DFT results

Compound  Space group  Case  Functional  Remark  Lowest optical phonon at the zone centre (negative if imaginary) [cm⁻¹]
cubic ReO₃  -  -  GGA-PBEsol  -  362.7
Al₂PCl₂Br  #10  +3% shear strain between [001] and [010]  PBE+D3(BJ)  doubtful: the cell may not be fully relaxed  15.90
InGaPAs  R3m  +1.5% biaxial strain in the (0001) plane  LDA  -  54.69
TiRu₂Al  #123  -  SevenNet-0 (machine-learned potential)  -  102.5
TaMoCo₂  #65  -  GGA-PBEsol  -  65.09
L12 Pd3Sn  Pm-3m  +0.5% uniaxial strain along [111]  rev-vdW-DF2  -  105.4
MgSn2SSe2  P-3m1  -  r²SCAN  -  34.24
HfSTe  -  two-dimensional (2D) nanosheet, +1% biaxial strain in its plane  WC  -  90.41
Y₄Bi₃Sb  #221  +3% shear strain between [110] and [001]  GGA-PBE  -  47.55
CdSnSSe  #123  -  GGA-PBE  -  -35.69
NbRuSb  F-43m  on the lattice of NbCoSb  MACE-MPA-0 (machine-learned potential)  -  238.4
InAlSb2  P-4m2  -  PET-MAD-S 1.6 (machine-learned potential)  -  48.91
Ba₂PCl  #166  +3% uniaxial strain along [1-100]  LDA  -  75.28
Li₂ZnAl  #225  -  GGA-PBEsol  -  136.0
Ta₆TiSiC₄  #187  -  MACE-MPA-0 (machine-learned potential)  -  41.06
Li₂CuAs  #225  -  PW91  -  54.84